According to transition-state theory on r²SCAN+rVV10, one HF molecule in densified a-SiO2 (at one cell's bottleneck, in a ring of 6 Si and 6 O atoms, centred 1.8 Å from the nearest atom of the undisturbed glass, closest contact H to O 1.38 Å) (remark: not checked against measurements; the glass is a bond-switching model; uncertain by an order of magnitude or more; a real film may be far more permeable) has a log10 of the permeability in mol/(m s Pa) (that cell's, dilute gas, 200 °C) of -27.1, a log10 of the permeability in mol/(m s Pa) (that cell's, dilute gas, 400 °C) of -23.7 and a log10 of the permeability in mol/(m s Pa) (that cell's, dilute gas, 900 °C) of -20.2.